Calculated properties

1. monoclinic Al<sub>2</sub>AuPdTa<sub>2</sub> (space group C2/m, monoclinic): r²SCAN+rVV10 density of states within about 0.2 eV of the Fermi energy 0.540 states/eV per atom
2. tetragonal Al<sub>2</sub>Zn<sub>3</sub> (space group I4/mmm, tetragonal): DFT (r2SCAN) bulk resistivity at room temperature 4.1 μΩ cm
3. tetragonal ReMo<sub>2</sub>W (space group P4/mmm, tetragonal): DFT (r2SCAN) theoretical density 15.02 g/cm^3, ⟨d<sub>NN</sub>⟩ 2.723 Å, length of lattice vector a 3.143 Å, unit cell dimension c 6.293 Å, mean distance d<sub>avg</sub> of the 8 nearest atoms from the Re site 2.723 Å
4. orthorhombic MgHgSe<sub>2</sub> (space group Pmc2<sub>1</sub>, orthorhombic): PET-OMAD-S+D3(BJ) (machine-learned potential) volume per atom 26.5 Å³ per atom
5. Al2Se2Te (space group Immm): DFT-LDA VRH shear modulus G 31.16 GPa, E<sub>VRH</sub> 78.11 GPa, VRH Poisson's ratio 0.253, longitudinal wave velocity of the polycrystalline aggregate 4.404 km/s, polycrystalline transverse sound velocity 2.531 km/s, Debye temperature Θ<sub>D</sub> from the average sound velocity 293.5 K
6. Sn5SiAs6 (space group Cm): r²SCAN+D3(BJ) CBM effective mass 0.12 mₑ
7. tetragonal Si<sub>5</sub>GeSn<sub>4</sub> (space group I-4m2, tetragonal), under an applied pressure of 8 GPa: DFT (r2SCAN) (remark: without LO-TO splitting) highest phonon wavenumber at q = 0 (without LO–TO splitting) 404 1/cm
8. monoclinic WMoSc<sub>2</sub>Mg<sub>2</sub>O<sub>8</sub> (space group C2/m, monoclinic): r²SCAN+D3(BJ)-ATM (remark: not the ground state) largest single-site spin moment (m<sub>max</sub>) 1.613 μB
9. orthorhombic Cu<sub>3</sub>BaO<sub>4</sub> (space group Cmmm, orthorhombic), +4.5% [001] uniaxial strain, lateral dimensions fixed: CHGNet 0.3.0 (machine-learned potential) lowest optical phonon frequency at Γ (imaginary shown as negative) -48.56 1/cm
10. tetragonal SnLi<sub>2</sub>MgTe<sub>4</sub> (space group I-4, tetragonal), under an applied pressure of 1 GPa: WC (remark: without LO-TO splitting) highest phonon wavenumber at q = 0 (without LO–TO splitting) 360 1/cm
11. tetragonal Bi<sub>2</sub>SnZn (space group I-42d, tetragonal), -0.75% strain applied along the [001] axis: PET-OMat-S (machine-learned potential) strain-induced change in total energy 0.175 meV/atom, axial stress under uniaxial loading (tensile positive) -0.189 GPa
12. tetragonal CuCo<sub>2</sub>Ti<sub>3</sub> (space group P4/mmm, tetragonal): DFT (r2SCAN) density of states within about 0.2 eV of the Fermi energy 0.645 states/eV per atom, spin polarisation near the Fermi level 34.23 %, largest single-site spin moment (m<sub>max</sub>) 1.477 μB
13. rhombohedral Ga<sub>2</sub>In<sub>3</sub>P<sub>4</sub>Sb (space group R3m, rhombohedral), (0001)-plane biaxial strain: -0.8%: GFN1-xTB (tight binding) strain-induced change in total energy 1.089 meV/atom, half-trace of the in-plane stress tensor (compression negative) -0.814 GPa
14. rhombohedral NbV<sub>4</sub> (space group R-3m, rhombohedral): DFT (r2SCAN) density of states within about 0.2 eV of the Fermi energy 1.624 states/eV per atom, unscreened plasma energy averaged over polarisation directions 6.077 eV, basal-plane Drude plasma energy ħω_p 6.065 eV, ⟨ρλ⟩ (orientational average) 5.152 10⁻¹⁶ Ω m², basal-plane resistivity scaling figure of merit (ρ<sub>0λ</sub>) 5.067 10⁻¹⁶ Ω m², bulk resistivity × MFP, c direction 5.332 10⁻¹⁶ Ω m²
15. PdIn2 (space group Fm-3m): rSCAN volume per atom 21.7 Å³ per atom
16. orthorhombic Pt<sub>5</sub>V<sub>3</sub> (space group Amm2, orthorhombic): r²SCAN+D3(BJ) (remark: doubtful: it includes the strain energy of another functional's geometry) formation energy from the elements -0.52 eV atom⁻¹
17. cubic AgBa<sub>2</sub>As (space group Fm-3m, cubic): DFT (PBEsol) (remark: doubtful) ε(0) 53.5
18. Ba2CuAuO4 (space group P4/mmm): MACE-MPA-0 (machine-learned potential) lowest optical phonon frequency at Γ (imaginary shown as negative) 56.86 1/cm
19. tetragonal AgNb<sub>2</sub>Ta<sub>3</sub> (space group P4/mmm, tetragonal): MS0 volume per atom 17.6 Å³ per atom
20. tetragonal HfS (space group I4<sub>1</sub>md, tetragonal): MACE-MPA-0+D3(BJ) (machine-learned potential) lowest optical phonon frequency at Γ (imaginary shown as negative) 96.74 1/cm
21. orthorhombic Ru<sub>2</sub>MoZr<sub>3</sub>Si<sub>3</sub> (space group Amm2, orthorhombic): optB86b-vdW density of states within about 0.2 eV of the Fermi energy 0.358 states/eV per atom
22. trigonal Al<sub>2</sub>TaTi<sub>3</sub>N<sub>2</sub> (space group P3m1, trigonal): DFT (PBEsol) density of states within about 0.2 eV of the Fermi energy 0.441 states/eV per atom, VRH shear modulus G 122.9 GPa, E<sub>VRH</sub> 300.0 GPa, C11 330.3 GPa, C12 104.4 GPa, C13 104.4 GPa
23. tetragonal Cu<sub>8</sub>Cr (space group I4/mmm, tetragonal): DFT (r2SCAN) magnetic moment per atom 0.48 Bohr magnetons per atom
24. orthorhombic Ti<sub>2</sub>BaN<sub>3</sub> (space group Immm, orthorhombic): DFT (PBEsol) longitudinal wave velocity of the polycrystalline aggregate 7.088 km/s, polycrystalline transverse sound velocity 3.902 km/s, Debye temperature Θ<sub>D</sub> from the average sound velocity 550.2 K